Calculated properties

* cubic GaB3P4 (space group P-43m): SCAN (remark: doubtful: it includes the strain energy of another functional's geometry) BP–GaP mixing energy (F-43m endmembers as reference) 224.8 meV atom⁻¹
* hexagonal SrAg5 (space group P6/mmm): PBEsol minimum optical phonon frequency ω_min at the Γ point (imaginary modes negative) 50.37 cm⁻¹